DFT results

lead iron tantalate in P4/mmm
functional: PBE
remark: not the ground state
formation enthalpy: -1.77 eV per atom

AlB5N3P3 in Amm2
functional: r²SCAN+D3(BJ)
formation enthalpy: -0.16 eV per atom

RuCoNi2Si8 in P4mm
functional: PET-OMat-S (machine-learned potential)
formation enthalpy: -0.38 eV per atom

CoRu3AgCd3 in P4mm
functional: r2SCAN
remark: doubtful: it includes the strain energy of another functional's geometry
formation enthalpy: 0.32 eV per atom

calcium titanate in P4mm
functional: MACE-MPA-0 (machine-learned potential)
formation enthalpy: -3.26 eV per atom
observed: CaTiO3 (Pnma): formation enthalpy = -1660.6 kJ/mol, or -3.4422 eV/atom (298 K)

KLi2BN2 in I4/mmm
functional: PET-MAD-S 1.6 (machine-learned potential)
formation enthalpy: -0.90 eV per atom

Ca3HfTiO7 in I4mm
functional: PBEsol
formation enthalpy: -3.21 eV per atom

MgCd2S3 in Pmn21
functional: PBE
remark: doubtful: it includes the strain energy of another functional's geometry
formation enthalpy: -0.91 eV per atom